{"formula": "DyI3", "sg": "P6_3/mcm", "xc": "rev-vdW-DF2", "crystallographic density Dx [g/cm3]": 5.24, "energy relative to competing phases [meV/atom]": 48}
{"formula": "Rh7Sc4Ge6", "sg": "Im-3m", "case": "compare: mixture", "xc": "LDA", "DFT-LDA bandgap Eg [eV]": 0.00}
{"formula": "Fe6Mn2O11", "sg": "P1", "xc": "r²SCAN+rVV10", "volume [A^3/atom]": 10.3}
{"formula": "PtPoI8", "sg": "C2", "xc": "HSE06", "computed min. direct gap [eV]": 1.57}